Calculated properties

| compound | symmetry | method | remark | result |
|---|---|---|---|---|
| rhombohedral tricadmium tellurate (Cd₃TeO₆) | R3 | HSE06 hybrid DFT | - | theoretical band gap 2.30 eV |
| orthorhombic CsBa₂F₅ (cesium barium fluoride) | Imm2 | HSE06 hybrid DFT | - | theoretical least direct gap 7.54 eV |
| AuIF8 | P-1 | r²SCAN+D4 | - | net magnetic moment 0.00 μB per atom |
| tetragonal lutetium oxide iodide (LuOI) | P4/nmm | HSE06 hybrid DFT | - | theoretical least direct gap 4.72 eV; density 7.06 g/cm³; energy above competing phases 8 meV/atom |
| monoclinic Cu₂MgTiO₄ (copper magnesium titanium oxide) | C2/m | r2SCAN meta-GGA | - | net magnetic moment 0.00 μB per atom |
| orthorhombic ZnThN₂ (zinc thorium nitride) | Pna2₁ | r2SCAN meta-GGA | - | volume 15.7 Å³ per atom |
| tetragonal Ca-Er-Mg compound Ca₂Er₂Mg₃ | I4/mmm | GGA-PBE | - | formation energy -0.06 eV per atom |
| hexagonal CuTa₃S₆ (copper tantalum sulfide) | P6₃22 | r²SCAN+rVV10 | - | net magnetic moment 0.00 μB per atom |
| orthorhombic YbAs₂O₄Cl | Pnc2 | r2SCAN meta-GGA | the magnetic order is undecided | largest atomic moment 0.91 μB; magnetisation 0.10 T; size of the spin polarisation at Fermi level 73 %; lead of parallel spins over the best other order 0.0 meV per magnetic atom |
| monoclinic RbAuBr₃ (rubidium gold bromide) | C2/m | r²SCAN+rVV10 | - | theoretical least direct gap 0.52 eV |
| (As4S6)(AsCl3)(SCl4) | P1 | r²SCAN+D4 | - | net magnetic moment 0.00 μB per atom |
| orthorhombic ordered Au₃I₀.₅Br₁.₅ | Cmcm | r²SCAN+D4 | - | volume 27.4 Å³ per atom |